Calculated properties

Crystal  Symmetry  Case  Method  Remark  Result
Ta₁₀Ga₆C  #162  neutral tantalum vacancy (site 2 of 3), supercell size: 34 atoms  r2SCAN  -  mean outward relaxation of the nearest neighbours around the defect -0.121 Å; largest atomic shift in the host crystal 0.149 Å
Y₆RuI₁₀  #2  neutral yttrium self-interstitial, supercell size: 34 atoms  HSE06  -  calculated largest energy gap near the Fermi level 0.377 eV; calculated energy gap between occupied and unoccupied states 0.000 eV
MgPd2Ga  P63/mmc  Sn substituting for Ga, 1 in 8  r2SCAN  -  lattice constant a 4.301 Å; unit-cell parameter c 8.373 Å; average distance from the dopant site to its 6 nearest neighbors 2.643 Å; relative change in volume per atom 1.311 %
pyrite-type SnO2  Pa-3  Lu substituting for Sn, 1 in 8  HSE06  doubtful: it includes the strain energy of another functional's geometry  substitution energy E_sub -2.41 eV
CdHgOSe  #29  (100) facet, thickness t = 6.7 Å  r2SCAN  -  surface energy γ 0.34 J m⁻²
Sc2Hf2N3  P-1  neutral Sc-on-Hf antisite, 28-atom cell  HSE06  -  N(E) within ~0.4 eV of E_F 0.252 states/eV per atom
Li2ThTl2S4  C2/m  Bi substituting for S (next to 1 Li), 1 in 16  GAM  doubtful: it includes the strain energy of another functional's geometry  substitution energy E_sub 3.44 eV
Si₃CGe₂  #156  -  r2SCAN  -  lattice constant a 3.655 Å; unit-cell parameter c 9.059 Å; theoretical density 3.827 g/cm3; nearest-neighbor distance averaged over all atoms 2.150 Å; closest atom–atom distance 1.903 Å
Cd₃HgS₃Se  #8  -  LDA  -  electron effective mass m* 0.05 m_0
Li₂HOCl  #99  neutral hydrogen vacancy, supercell size: 40 atoms  vdW-DF2  -  cell spin magnetic moment 1 μ_B; maximum atom-resolved spin moment 0.833 μ_B
CaPd₂GeSi  #129  neutral silicon vacancy, relative to the pure elements, supercell of 40 atoms  SevenNet-0 (machine-learned potential)  -  energy of formation 1.87 eV
In₅GaP₆  #3  arsenic atom occupying a phosphorus lattice site (next to 1 Ga and 3 In), on 1 of 12 sublattice sites  HSE06  -  calculated largest energy gap near the Fermi level 1.423 eV; calculated energy gap between occupied and unoccupied states 1.423 eV